DFT results

Bi substituting for Sb in Ti3Sb in Pm-3n (1 in 8) was studied in DFT (PBE), where its energy of substitution equals 1.00 eV.